Simulation summary

| Formula | Symmetry | Case | Theory | Remark | Result |
|---|---|---|---|---|---|
| bare Mo(110) | - | MoCl5 adsorbed on a full inhibitor layer of pivalic acid (bound by tBuCOOH → C5H9O* + O* + ½ H2; 2.6 per nm²), 1.54 nm² cell, gas at 10 Pa | transition-state theory on optB88-vdW//r2SCAN+rVV10 | not checked against measurements; it binds more strongly between the inhibitors; the adsorbed precursor is ionized, so this holds only at about one per cell; with estimated vibrations | log10 of the equilibrium fractional coverage by the intact molecule, ignoring reactions (400 °C) -6.4 |
| the second transition state in the aqueous cleavage of the Si-N bond of Si(NHSiH3)2F-NHSiH3 (a cluster model of silicon nitride) by water (helped by HF) | - | 3 further explicit waters, etchant at 1 mol/L, associative path; at this point: 2 H transfers | ωB97M-V/SMD//B3LYP-D4 | - | Si-N Wiberg bond order (bond to the leaving group) 0.76; intrinsic atomic orbital charge on the central Si 1.78 e; intrinsic atomic orbital charge on the leaving N -1.18 e |
| conversion of adsorbed CH₂CO and adsorbed oxygen into adsorbed CHCO and adsorbed OH on Pt(111) | - | - | r2SCAN+rVV10//rev-vdW-DF2 | the same calculation in rev-vdW-DF2 missed its lab check | activation barrier from the separately adsorbed reactants 1.36 eV |
| Mo_i in amorphous Si₂N₂O | - | defect charge +1, energetically preferred site of each cell, arithmetic mean over cells | DFT (r2SCAN) | this method missed its lab check; a learned potential made the glass; the guest binds to a flaw of the glass in some cells | distance from Mo to its nearest atom 1.92 Å |
| gas-phase ion-pair formation e⁻ + Ta(NtBu) → Ta⁻ + NtBu⁺ (rearranged) + e⁻ | - | - | B2GP-PLYP-D3(BJ)//ωB97X-D3(BJ) | not checked against measurements; an atom's spin-orbit lowering may be too small | thermochemical threshold energy at 0 K 12.25 eV |
| a-SiC:H with 42 at.% H (modeled as Si₄₀C₄₄H₆₀) | - | reaction Si-H + HCl → Si-Cl + H2 of one molecule with one Si-H bond, mean of representative bonds, n = 3 | r2SCAN on r2SCAN+rVV10 geometries | the same calculation in r2SCAN+rVV10 missed its lab check on reaction energies; the glass is a bond-switching model | reaction energy (from the free gas and the empty glass, with the by-product removed to the gas, negative if favourable) -0.10 eV |
| Si(110) surface with all other sites capped by H | - | band of the Si-H stretch of SiH bonded to three Si (2 modes per cell) at the reacting site after the step SiH2Cl* → SiH* + HCl(g) (at two bonded surface atoms (Si-SiH2Cl and Si-H)), supercell cross-section 1.3 nm² | rev-vdW-DF2 | the product may have lower forms | harmonic wavenumber (intensity-weighted mean) 2073 cm-1 |
| InGaZnO₄ in a low-density amorphous state at 5.24 g/cm³ | - | Zn atom (bonded to 4 O and 1 H; to 4 O without the defect; 1.77 Å from the defect) at interstitial H (charge -1; as H on metal; nearest metals Ga at 1.6 Å, Zn at 1.8 Å, Ga at 3.0 Å, Zn at 3.2 Å and Ga at 3.3 Å) | DFT (r2SCAN) | not checked against measurements; a learned potential made the glass; usually not the lowest form at this charge; without the cell's charged background, about 0.2 eV higher per unit of positive charge; with the core hole its sign may differ | initial-state Zn 1s binding-energy shift (relative to its element's mean in the defect-free film) -0.18 eV; initial-state Zn 1s binding-energy shift (relative to the same atom without the defect) -0.12 eV |
| zinc-blende InP | F-43m | Pd on In's site | hybrid DFT (HSE06) | - | emission width at 300 K (electron capture at charge 0) 0.22 eV |
| pre-reactive complex for gas-phase ligand exchange between ScCl₃ and Al(CH₃)₃ to form Sc(CH₃)Cl₂ and Al(CH₃)₂Cl | - | S = 0 | PBE0-D3(BJ)//ωB97X-D3(BJ) | not checked against measurements | enthalpy at 298 K relative to the separated reactants -81.6 kJ/mol |
| clean Ru(0001) surface | - | tetrakis(ethylmethylamido)hafnium adsorbed on a full inhibitor layer of butanal (bound by butanal → C4H7O* + ½ H2; 3.8 per nm²), simulation cell cross-section 1.57 nm² | r2SCAN+rVV10 | - | shortest distance from the molecule's H to an inhibitor's H 2.02 Å; height of the precursor's Hf above the undisturbed layer's top heavy atom 2.6 Å; net Bader charge of the adsorbed molecule 0.02 e |
| gaseous Hf(NHMe)3 | - | name: tris(methylamido)hafnium | ωB97M-V//ωB97X-D3(BJ) | not checked against measurements | adiabatic electron affinity 0.19 eV |
| MoSi₂ | I4/mmm | freestanding 1.36-nm-thick (110)-oriented thin film, 6-atomic-layer film with current flowing along [11̄0] at 300 K | PBEsol + non-self-consistent spin-orbit coupling on rescaled r2SCAN geometries | not checked against measurements | ballistic conductance per width (Fermi level shifted by -0.2 eV) 5.14 G₀/nm; ballistic conductance per width (Fermi level shifted by -0.1 eV) 4.25 G₀/nm; ballistic conductance per width (Fermi level shifted by +0.1 eV) 7.98 G₀/nm; ballistic conductance per width (Fermi level shifted by +0.2 eV) 8.89 G₀/nm |
| [B(OH)₃](aq) + C₂H₂O₄(aq) = [B(C₂O₄)(OH)(H₂O)](aq) + H₂O | - | ligand, in any protonation state: oxalate | PBE0-D3(BJ)/SMD//B3LYP-D4 with 12 explicit outer waters | not checked against measurements, and ωB97M-V/SMD's mean absolute error on binding constants is 1.8 log units; a species often fell apart among outer waters | log10 of the equilibrium constant at 25 °C 2.4 |
| the gas-phase ion-pair formation e⁻ + Mo(iPrCp)2 → Mo(iPrCp)⁺ (rearranged) + iPrCp⁻ + e⁻ | - | - | ωB97M-V//ωB97X-D3(BJ) | not checked against measurements | thermochemical threshold energy at 0 K 9.31 eV |
| clean W(110) surface | - | reaction MoOF4 → MoF4* + O* at a full inhibitor layer of acetic acid (bound by AcOH → C2H3O2* + ½ H2; 7.4 per nm²), simulation cell cross-section 1.48 nm² | optB88-vdW//r2SCAN+rVV10 | not checked against measurements; from a constrained structure, not a true saddle; the adsorbed precursor is ionized, so this holds only at about one per cell; the inhibitors move aside, over an unknown barrier | activation barrier (from the adsorbed state) 2.79 eV |
| aqueous-phase H₃PO₄ attack that cleaves the Sn–O bond of the Sn-silicate model cluster Sn(OH)₃-OSi(OH)₃ | - | with 3 extra explicit water molecules and 1 M etchant, route where the new group first attaches to the metal | LC-ωPBE-D3(BJ)/SMD//B3LYP-D4 | this method missed its lab check; the change with temperature is unreliable; the vibrations don't confirm a saddle; the metal has fewer neighbors than in many solids, so may react far more easily than its film; the metal may hold too few waters; ωB97M-V's barriers on metals are below measured ones; forms with a further bridge, which can be much lower, were left out | log10 of the Eyring rate per bond in s⁻¹ (80 °C, 1 mol/L of etchant) 5.0; log10 of the Eyring rate per bond in s⁻¹ (160 °C, 1 mol/L of etchant) 6.6 |
| perovskite-phase BaTiO₃ with Hf occupying 6 of the Ti sites in 8 formula units | - | single SQS, zero stress, space group P4mm | r2SCAN+rVV10 | not checked against measurements | share of O in the valence band edge 0.99; share of Ti in the conduction band edge 0.73; share of Hf in the conduction band edge 0.15; share of O in the conduction band edge 0.09 |
| aqueous SiCl₃-Cl + OH⁻ reaction (Si-Cl bond broken) | - | associative pathway, 3 additional explicit waters, etchant concentration 1 mol/L | DLPNO-CCSD(T)/CBS//B3LYP-D4 plus ωB97M-V/SMD solvation | this method missed its lab check; the change with temperature is unreliable | log10 of the Eyring rate per bond in s⁻¹ (80 °C, 1 mol/L of etchant) 3.1 |
| MoI₃ | P6₃/mcm | - | rev-vdW-DF2 | not checked against measurements; has imaginary modes; open d shells are described poorly without a U | harmonic free energy of formation at 200 °C (from solid Mo and I2 gas at 1 bar) -0.186 eV/atom; harmonic free energy of formation at 300 °C (from solid Mo and I2 gas at 1 bar) -0.129 eV/atom; harmonic free energy of formation at 400 °C (from solid Mo and I2 gas at 1 bar) -0.072 eV/atom |
| gas-phase EI fragmentation CF₃OCHF₂ + e⁻ → [CHF₂OCF₂]⁺ + F + 2e⁻ | - | parent molecule: difluoromethyl trifluoromethyl ether | r2SCAN-D4//ωB97X-D3(BJ) | - | thermochemical threshold energy at 0 K 13.11 eV |
| amorphous indium gallium zinc oxide with an atomic ratio of In:Ga:Zn = 5:1:6 | - | O atom (neighbours Zn at 1.98 Å (which has 5 O), In at 2.19 Å (4 O), In at 2.23 Å (6 O), In at 2.29 Å (5 O); 3.08 Å from the defect) at an O vacancy (charge +1; the missing O was bonded to 2 In and 2 Zn; nearest metals Zn at 2.0 Å, In at 2.0 Å, In at 2.1 Å, Zn at 2.2 Å and Zn at 3.1 Å) | HSE06 on r2SCAN geometries | a learned potential made the glass; it may ionize in a larger cell; this form is never the stable one in HSE06 | net s spin on the atom (in its PAW sphere) 0.008 electrons; net p spin on the atom (in its PAW sphere) 0.067 electrons |
| low-k organosilicate glass (SiCOH) with a 1:3 CH3:Si ratio (Si₃₀C₁₀O₅₅H₃₀ supercell) | - | reaction Si-CH3 + H2O → Si-OH + CH4 of one molecule with one Si-CH3 bond, attack on Si bonded to 3 O and 1 C, cleaving one 1.83 Å bond to C that carries 3 H and 1 Si, at 110°, 111° and 112° to that bond, site chosen for low TS energy | transition-state theory on r2SCAN+rVV10 | not checked against measurements; the glass is a bond-switching model; no tunnelling or back reaction | log10 of the prefactor in s⁻¹ (including the zero-point term, 25 °C) 14.7; log10 of the rate constant in s⁻¹ (once the molecule is beside the bond, 400 °C) 2.7; log10 of the rate per bond in s⁻¹ (in equilibrium with the gas at 1 bar, 400 °C) -5.6; log10 of the prefactor in s⁻¹ (including the zero-point term, 400 °C) 13.4; log10 of the rate constant in s⁻¹ (once the molecule is beside the bond, 900 °C) 6.8; log10 of the rate per bond in s⁻¹ (in equilibrium with the gas at 1 bar, 900 °C) -1.0 |
| gas-phase reaction HfCp2Cl2 + cyclo[OSiH2OSiH2] → Hf(OSiH2OSiH2Cl)Cp2Cl | - | second reactant: a molecular model of a siloxane ring of two Si; surface modeled: silica | ωB97X-D3(BJ) | - | activation entropy at 298 K and 1 bar (from separated reactants, singlet path) -185.5 J/(mol K); zero-point contribution to the activation enthalpy (from separated reactants, singlet path) 4.7 kJ/mol |
| an O vacancy in amorphous In-Ga oxide (In:Ga = 2:1) | - | 180-atom sample no. 3 | HSE06 (relaxed in HSE06) + transition-state theory with r2SCAN prefactors | a learned potential made the glass; not checked against measurements | log10 of the defect's diffusivity in cm²/s (at 200 °C, Fermi level at the conduction band minimum, with trapping at charge 0) -13.9; log10 of the defect's diffusivity in cm²/s (at 300 °C, Fermi level at the conduction band minimum, with trapping at charge 0) -11.5; log10 of the defect's diffusivity in cm²/s (at 400 °C, Fermi level at the conduction band minimum, with trapping at charge 0) -9.8 |
| Mo monomer on Cu(100) with a quarter of the first-layer atoms replaced by Ti | - | - | transition-state theory on r2SCAN+rVV10 | not checked against measurements; the adatom is metastable, as it's lower once it enters or rearranges the surface; the added element's arrangement is assumed; the prefactor is assumed, and may be tenfold off | rate per path of exchange with a surface atom (25 °C) 3.4e+08 s⁻¹; rate per path of exchange with a surface atom (100 °C) 3.1e+09 s⁻¹; rate per path of exchange with a surface atom (250 °C) 4.1e+10 s⁻¹; rate per path of exchange with a surface atom (400 °C) 1.8e+11 s⁻¹ |
| a-HfO₂ between two W(110) contacts (6.2 extra O/nm²) | - | model's 6 O atoms bonded to two Hf and two W in the amorphous HfO2 in a stack | PBEsol on r2SCAN geometries | atoms' shifts narrowly missed their lab check; one small model of the interface; the stack has a lower, rebuilt form; the shift's zero is unsure by a few tenths of an eV | mean initial-state O 1s binding-energy shift (relative to the mean line 3 to 5.5 Å from the metal in the amorphous HfO2) 0.47 eV; lowest initial-state O 1s binding-energy shift (relative to the mean line 3 to 5.5 Å from the metal in the amorphous HfO2) 0.31 eV; highest initial-state O 1s binding-energy shift (relative to the mean line 3 to 5.5 Å from the metal in the amorphous HfO2) 0.59 eV |
| gaseous Zr(C12H22N2Si2)2 | - | from the crystal with space group C2/c, 2 formula units per primitive cell | rev-vdW-DF2 | - | dipole moment 0.32 D; mean Zr-N bond length 2.082 Å; mean Zr-C bond length 2.900 Å |
| amorphous indium gallium zinc oxide with an atomic ratio of In:Ga:Zn = 3:2:1 | - | O atom (bonded to 2 In, 1 Ga and 1 Zn; 2.77 Å from the defect) at an O vacancy (charge 0; the missing O was bonded to 2 In and 1 Zn; nearest metals In at 1.6 Å, In at 2.3 Å, Ga at 2.8 Å, Zn at 2.9 Å and Ga at 3.4 Å) | DFT (r2SCAN) | not checked against measurements; a learned potential made the glass; with the core hole its sign may differ | initial-state O 1s binding-energy shift (relative to its element's mean in the defect-free film) 0.82 eV; initial-state O 1s binding-energy shift (relative to the same atom without the defect) -0.15 eV |
| vacant N site near the junction of Si₃N₄ with the (001) surface of Si | - | distance to interface 1 = 3.2 Å, in a-Si₃N₄, Si coordination number 3 | TASK | one site in one model; a metastable level in HSE06; the defect moves or rebonds away from this site; the same calculation in HSE06 missed its lab check | transition level above valence band of Si (0/-1) 0.13 eV |
| sinoite (Si₂N₂O) | - | Cu incorporated on the Si sublattice (Cu_Si), charge +1, spin 2, about C1 symmetry, nucleus: Si with 1 O at 1.61 Å and 3 N at 1.71 to 1.74 Å, 3.15 Å from the atom with the most spin, mean of 2 alike | hybrid DFT (HSE06) | the isotropic part lacks core polarization | principal ²⁹Si hyperfine value (smallest in size) 7.09 MHz; principal ²⁹Si hyperfine value (middle in size) 7.65 MHz; principal ²⁹Si hyperfine value (largest in size) 8.04 MHz |
| GaN in the NaCl (B1) structure containing 4.17% magnesium and 4.17% hafnium on the metal sites | - | zero stress, one Ga₄₄Mg₂Hf₂N₄₈ special quasirandom structure (SQS) | r2SCAN+rVV10 | - | volume per cation site 18.98 Å³ |